DFT results

- Ca3Sn2Cu2As4 (P-3m1): PET-OMAD-S (machine-learned potential) V/N 22.7 Å^3/atom
- CuNiRhTi (Pmmm): OFR2 V/N 12.5 Å^3/atom